Calculated properties

MgCd4S3Se2 [P1], neutral Cd vacancy (site 3 of 4), 30-atom cell, from the pure elements by PBEsol (remark: doubtful) -> E_form 3.8 eV
PdTeSe [P21/m], neutral Se vacancy, 48-atom cell, from the pure elements by MS1 (remark: doubtful: it includes the strain energy of another functional's geometry) -> E_form 0.8 eV
Bi2F8Fe [C2/m], neutral vacancy on the fluorine sublattice (2-fold site), 33-atom cell, μi = μi(pure element) by PBEsol -> E_form 4.3 eV
AsB6P3Sb2 [Cm], neutral arsenic self-interstitial, 36-atom cell, μi = μi(pure element) by r2SCAN -> E_form 6.4 eV
PdZn5 [P-62m], neutral vacancy on the zinc sublattice (next to 3 Pd and 9 Zn), 36-atom cell, Pd-rich growth conditions by r2SCAN+SOC -> E_form 0.7 eV
As2PtRb2 [C2/c], neutral interstitial lithium atom, 30-atom cell, μi = μi(pure element) by r2SCAN -> E_form 0.2 eV
As3Ga2In4Sb3 [Pm], neutral vacancy on the antimony sublattice (next to 2 Ga and 2 In), 24-atom cell, μi = μi(pure element) by OFR2 (remark: doubtful: it includes the strain energy of another functional's geometry) -> E_form 2.4 eV
NbCoTe2 [P3m1], neutral Co vacancy, 36-atom cell, from the pure elements by rVV10 -> E_form 1.1 eV
Ga4InP4Sb [Imm2], neutral vacancy on the gallium sublattice (next to 3 P and 1 Sb), 30-atom cell, μi = μi(pure element) by r2SCAN -> E_form 1.8 eV
CGe14Sn [P3m1], neutral vacancy on the germanium sublattice (site 11 of 14), 48-atom cell, μi = μi(pure element) by r2SCAN+SOC (remark: doubtful: it includes the strain energy of another functional's geometry) -> E_form 2.8 eV
In2Ni6SbSn [Pmm2], neutral vacancy on the nickel sublattice (next to 2 In, 6 Ni, 2 Sb and 1 Sn), 30-atom cell, μi = μi(pure element) by OFR2 (remark: doubtful: it includes the strain energy of another functional's geometry) -> E_form -0.4 eV
PtSeTe [P-3m1], neutral vacancy on the platinum sublattice (next to 3 Se and 3 Te), 36-atom cell, μi = μi(pure element) by r2SCAN+D3(BJ) -> E_form 2.3 eV
NiRuY2 [Fm-3m], neutral vacancy on the yttrium sublattice, 32-atom cell, μi = μi(pure element) by HSE06 (remark: doubtful: it includes the strain energy of another functional's geometry) -> E_form 3.9 eV
CaPt3Si [I4mm], neutral vacancy on the silicon sublattice, 25-atom cell, μi = μi(pure element) by SevenNet-l3i5 (machine-learned potential) -> E_form 3.4 eV
CoNi9Zr2 [P4/mmm], neutral vacancy on the nickel sublattice (site 1 of 4), 48-atom cell, μi = μi(pure element) by BEEF-vdW (remark: doubtful: it includes the strain energy of another functional's geometry) -> E_form 1.5 eV
S8TaZr3 [R-3m], neutral interstitial carbon atom, 24-atom cell, μi = μi(pure element) by HSE06+D3(BJ) (remark: doubtful: it includes the strain energy of another functional's geometry) -> E_form 2.2 eV